Calculated properties

optB88-vdW//rev-vdW-DF2 predicts that the reaction Ni(EtCp)2(g) + 14 H2O2(g) → Ni(s) + 14 CO2(g) + 23 H2(g) (remark: this method missed its lab check, putting depositions too far uphill) has an electronic reaction energy ΔEr of -36.38 eV, a ΔrG at 200 °C, pi = 1 bar for every gas of -52.88 eV, a ΔrG at 300 °C, pi = 1 bar for every gas of -55.42 eV and a ΔrG at 400 °C, pi = 1 bar for every gas of -57.98 eV. r2SCAN+rVV10//rev-vdW-DF2 predicts that the reaction 3 Pt(s) + AlH3(N(CH3)3)(g) → Pt3Al(s) + 1/2 N2(g) + 3 CH4(g) (remark: this method missed its lab check, putting depositions too far uphill) has an electronic reaction energy ΔEr of -4.84 eV, a ΔrG at 200 °C, pi = 1 bar for every gas of -6.45 eV, a ΔrG at 300 °C, pi = 1 bar for every gas of -6.78 eV and a ΔrG at 400 °C, pi = 1 bar for every gas of -7.11 eV. RPBE//rev-vdW-DF2 predicts that the reaction 6 AlH3(N(CH3)3)(g) + 1/3 Ru3(CO)12(g) → RuAl6(s) + 6 N(CH3)3(g) + 4 CO(g) + 9 H2(g) (remark: this method missed its lab check, putting depositions too far uphill) has an electronic reaction energy ΔEr of -0.71 eV, a ΔrG at 200 °C, pi = 1 bar for every gas of -8.91 eV, a ΔrG at 300 °C, pi = 1 bar for every gas of -10.48 eV and a ΔrG at 400 °C, pi = 1 bar for every gas of -12.07 eV. r2SCAN+rVV10//rev-vdW-DF2 predicts that the reaction 3 WOF4(g) + 3/2 (CH3)2NNH2(g) → W(s) + 2 WF6(g) + 3 CO(g) + 6 H2(g) + 3/2 N2(g) (remark: this method missed its lab check, putting depositions too far uphill) has an electronic reaction energy ΔEr of 6.96 eV, a ΔrG at 200 °C, pi = 1 bar for every gas of 0.62 eV, a ΔrG at 300 °C, pi = 1 bar for every gas of -0.41 eV and a ΔrG at 400 °C, pi = 1 bar for every gas of -1.45 eV. r2SCAN+rVV10//rev-vdW-DF2 predicts that the reaction 49/13 ZrAl3(s) + Zr(N(CH3)2)3Cp(g) → 27/13 Al4C3(s) + 3 AlN(s) + 62/13 ZrC(s) + 23/2 H2(g) (remark: this method missed its lab check, putting depositions too far uphill) has an electronic reaction energy ΔEr of -9.88 eV, a ΔrG at 200 °C, pi = 1 bar for every gas of -17.55 eV, a ΔrG at 300 °C, pi = 1 bar for every gas of -18.59 eV and a ΔrG at 400 °C, pi = 1 bar for every gas of -19.66 eV. r2SCAN+rVV10//rev-vdW-DF2 gives the reaction Ta(N(CH3)2)5(g) + 3 N2H4(g) → TaN(s) + 10 HCN(g) + 16 H2(g) (remark: this method missed its lab check, putting depositions too far uphill) an electronic reaction energy ΔEr of 18.22 eV, a ΔrG at 200 °C, pi = 1 bar for every gas of -0.29 eV, a ΔrG at 300 °C, pi = 1 bar for every gas of -3.29 eV and a ΔrG at 400 °C, pi = 1 bar for every gas of -6.33 eV. RPBE//rev-vdW-DF2 predicts that the reaction Zr(N(CH3)2)4(g) + Si2H6(g) → ZrSi2(s) + 4 CH3NCH2(g) + 5 H2(g) (remark: this method missed its lab check, putting depositions too far uphill) has an electronic reaction energy ΔEr of 3.63 eV, a ΔrG at 200 °C, pi = 1 bar for every gas of -1.32 eV, a ΔrG at 300 °C, pi = 1 bar for every gas of -2.19 eV and a ΔrG at 400 °C, pi = 1 bar for every gas of -3.06 eV. RPBE//rev-vdW-DF2 gives the reaction 3 Hf(N(CH3)2)3Cp(g) + 4 NH3(g) → Hf3N4(s) + 3 CpH(g) + 9/2 C2H4(g) + 9 HCN(g) + 18 H2(g) (remark: this method missed its lab check, putting depositions too far uphill) an electronic reaction energy ΔEr of 19.13 eV, a ΔrG at 200 °C, pi = 1 bar for every gas of -3.44 eV, a ΔrG at 300 °C, pi = 1 bar for every gas of -7.15 eV and a ΔrG at 400 °C, pi = 1 bar for every gas of -10.87 eV.